transition-state theory on r2SCAN+rVV10 predicts that the reaction H* + H* → H2(g) (recombinative desorption) at the two atoms of one dimer (Ge-H and Ge-H) on H-terminated Ge(001)-(2×1) under +1.5% in-plane strain (cell cross-section 2.64 nm² parallel to the surface) (remark: this method missed its lab check on barriers) has a base-10 logarithm of the barrier-crossing rate constant in s⁻¹ at 300 °C of -4.0, a base-10 logarithm of the barrier-crossing rate constant in s⁻¹ at 400 °C of -1.3 and a base-10 logarithm of the barrier-crossing rate constant in s⁻¹ at 500 °C of 0.6.
r2SCAN+rVV10 gives restructured a-Al2O3 with F after substituting 2 F for each of 2.7 O atoms per nm² (simulation cell with a 1.11 nm² cross-section parallel to the surface) (remark: one patch of a glass that a learned potential made) an initial mean Bader charge of surface Al later bonded to 1 added F of 2.59 e, a mean atoms-in-molecules (AIM) Bader charge after the modification for surface Al having 1 added F in its coordination shell of 2.61 e, an average length of intact back bonds to F and O before modification, for surface Al that bonds to 1 added F of 1.844 Å and a ⟨d⟩ after modification (intact back bonds to F and O, surface Al with 1 added F) of 1.859 Å.
DFT-HSE06 gives a C vacancy near the interface of SiO2 on the polar faces of 4H-SiC (0.6 Å into the 4H-SiC from interface 2, the C face, (000-1), of 4H-SiC against SiO2, at a site bonded to 4 Si, Fermi level at the VBM of 4H-SiC, against graphite) (remark: one site in one model; the defect moves or rebonds away from this site; not checked against measurements) a formation energy (q = +2) of 1.09 eV and a formation energy (q = +1) of 2.51 eV.
DFT-r2SCAN gives Ga on Si's site in β-Si3N4 (space group P63/m) (in its lowest form at each charge) (remark: not checked against measurements) a lowest principal value of the elastic dipole tensor for q = -1, EF = E_VBM (positive = expansive) of 8.5 eV, a middle of the three eigenvalues of the elastic dipole P, charge state q = -1, Fermi level pinned at the VBM, P > 0 for expansion of 11.3 eV and a most positive principal value of the elastic dipole tensor for charge state -1, Fermi level pinned at the VBM (positive for an expansive defect) of 11.9 eV.
RPBE predicts that O2 adsorbed on the clean TiN(100) surface (0.86 intact molecules per nm²) (remark: the same calculation in r2SCAN+rVV10 missed its lab check) has a ΔE_ads (negative means binding) of -2.39 eV.
r2SCAN-D4/SMD//B3LYP-D4 gives the aqueous cleavage of the Si-O bond of SiF3-OSO2OH (a cluster model of SiO2 in sulfuric acid) by F⁻ (3 extra explicit H2O, [etchant] = 1 M, associative pathway) (remark: this method missed its lab check) a G_rel of the reactant complex (RC) at 25 °C, with the infinitely separated reactants set to zero of -82.4 kJ mol⁻¹, a G_rel of the Si–F bond-forming, H-transfer transition state TS1 (25 °C, zero at separated reactants) of -78.5 kJ mol⁻¹, a relative Gibbs energy of intermediate 1 (adduct, 25 °C, separated reactants = 0) of -126.8 kJ mol⁻¹, a Gibbs free energy ΔG at 25 °C of the second transition state, in which the Si–O bond forms and hydrogen is transferred, referenced to infinitely separated reactants of -107.8 kJ mol⁻¹, a Gibbs free energy of the second intermediate (adduct) relative to the separated reactants at 25 °C of -133.6 kJ mol⁻¹ and a free energy of adduct intermediate IM3 with respect to the isolated reactants at 25 °C of -116.0 kJ mol⁻¹.
ωB97X-D3(BJ) predicts that the reactant complex of the gas-phase ligand exchange Ru(Me-amd)2(CO)2 + AlH3 → RuH(Me-amd)(CO)2 + AlH2(Me-amd) (singlet; Me-amd: N,N'-dimethylacetamidinate) has a molar entropy at 298 K and 1 bar referenced to the isolated reactants of -185.1 J/(mol K) and a Hirshfeld partial charge summed over the first reactant's atoms of 0.37 e.
DFT-HSE06 gives a gallium dangling bond back-bonded to three arsenic atoms near the interface of HfO2 with the (110) surface of GaAs (0.9 Å into GaAs from interface 2, bottom GaAs (110) face / HfO2) (remark: one site in one model) a spin-only total magnetic moment of the supercell, charge state +1 of 0.00 Bohr magnetons, a Ga–As bond length, the shortest bond of the Ga atom, in charge state +1 of 2.415 Å and a Q(Ga) from IAO analysis, charge state +1 of 0.27 e.
transition-state theory on optB88-vdW//r2SCAN+rVV10 gives H2 adsorbed on amorphous SiO2 with 4.1 OH per nm², carrying the product of O-H* + MoOF4 → O-MoOF3* + HF (1.45 nm² slab cell, gas phase at 10 Pa) (remark: not checked against measurements; one patch of a glass that a learned potential made; the slab has a lower form) a log10 of the equilibrium site occupancy (fraction of sites) by the intact molecule at 250 °C, neglecting reactions of -6.4.
r2SCAN+rVV10 gives an unsupported (001) nanosheet comprising 8 cationic layers of t-ZrO2 (P42/nmc) (indexing cell: 3.6 × 3.6 × 5.2 Å, adsorbates: none) (remark: not checked against measurements) a ⟨M–O⟩ bond length of 2-coordinated surface O atoms of 2.03 Å and a ⟨M–O⟩ bond length of 4-coordinated surface O atoms of 2.25 Å.
harmonic transition-state theory on r2SCAN+rVV10//rev-vdW-DF2 predicts that the elementary step CH3C(C)C(CH2)CH3* + O* → CH3C(CH2)C(C)CH2* + OH* on Ru(10-15) (remark: the same calculation in rev-vdW-DF2 missed its lab check on barriers) has a log10 of the forward rate constant in site⁻¹ s⁻¹ at 200 °C and unit coverages of -2.0, a log10 of the forward rate constant in site⁻¹ s⁻¹ at 300 °C and unit coverages of 0.6, a log10 of the forward rate constant in site⁻¹ s⁻¹ at 400 °C and unit coverages of 2.4 and a log10 of the reverse rate constant in s⁻¹ at 300 °C, per site at unit coverages of 0.3.
rev-vdW-DF2 predicts that the reaction TiCpCl3* + SiCl3* → TiCpCl2* + SiCl4* on Si-terminated C54-TiSi2(111) (remark: this method puts whole depositions too far uphill) has a surface reaction energy ΔE, each adsorbate in its own cell of 0.44 eV.
r2SCAN-D4//ωB97X-D3(BJ) predicts that the gas-phase dissociation Ni(CO)(CNMe) → Ni(CO) + CNMe (CNMe: methyl isocyanide) (remark: not checked against measurements) has an energy required to break the bond at T = 0 K of 2.35 eV.
r2SCAN-D4//ωB97X-D3(BJ) gives the gas-phase dissociative ionization e⁻ + TaCl3(OtBu) → TaCl3⁺ + OtBu + 2 e⁻ (remark: not checked against measurements) a minimum energy thermochemically required for the reaction at 0 K of 12.12 eV.
DFT-PBEsol predicts that NiW3B3 (space group Cmcm, orthorhombic) (r2SCAN-optimized geometry with lattice parameters a < b < c) has a ρλ along the a axis at constant λ of 15.8 ×10⁻¹⁶ Ω m², a ρ₀λ product along b (constant mean free path approximation) of 13.1 ×10⁻¹⁶ Ω m², a ρλ along the c axis at constant λ of 15.0 ×10⁻¹⁶ Ω m² and a ρλ product (constant mean free path, from the direction-averaged conductivity) of 14.5 ×10⁻¹⁶ Ω m².
ωB97M-V/SMD//B3LYP-D4 with 12 explicit outer waters plus a DLPNO-CCSD(T) correction found without them gives the ionization of aqueous H2SO3 to HSO3⁻ and H⁺ (ligand, in any protonation state: sulfite) (remark: the method's mean absolute error on like measurements is 1.0 log units) a negative base-10 logarithm of the acid dissociation constant at 25 °C of -0.8.